{"compound": "Cl-covered Ir(100) at a coverage of 6.8 Cl atoms/nm², starting from the clean surface", "system": "removal of one surface atom as Ir(g), cell area 1.18 nm²", "method": "r²SCAN+rVV10", "remark": "not checked against measurements; an upper bound", "lowest removal energy found among the sites, with any ligands supplied by the surface [eV]": 8.03}
{"compound": "HBr-covered GaN(10-10) (4.1 HBr/nm², initially bare)", "system": "removal of one surface atom as GaBr3(g), cell area 0.99 nm²", "method": "RPBE//r²SCAN+rVV10", "remark": "not checked against measurements; an upper bound", "lowest removal energy found among the sites, with any ligands supplied by the surface [eV]": 6.48}